{"compound": "ZnRh2O4", "space_group": "Fd-3m", "system": "V on Rh's site", "method": "r2SCAN with HSE06 band edges", "number of unpaired spins in charge state +2": 0.00, "number of unpaired spins in charge state +1": 1, "number of unpaired spins in charge state 0": 2, "number of unpaired spins in charge state -1": 3}
{"compound": "BaSi7N10", "space_group": "Pc", "system": "Si_i", "method": "r2SCAN with HSE06 band edges", "remark": "further charges may be stable", "number of unpaired spins in charge state +2": 0.00, "number of unpaired spins in charge state +1": 1, "number of unpaired spins in charge state 0": 0.00, "number of unpaired spins in charge state -2": 0.00, "number of unpaired spins in charge state -4": 0.00}